DFT results

[r2SCAN on HSE06 geometries] o-HfO2 [Pca21], La_Hf center, charge +2, spin 3/2, about C1 symmetry, nucleus: O with 1 O at 2.08 Å, 2 Hf at 2.09 to 2.11 Å and 1 La at 2.31 Å, 5.19 Å from the atom with the most spin (remark: a lower, rearranged state exists; the ground state is unsure; the defect's images may have set the spin's place; the electron may be partly the host's own): quadrupole coupling eQVzz/h of ¹⁷O = -7.95 MHz, net spin on the atom (in its Voronoi cell) = 0.489 electrons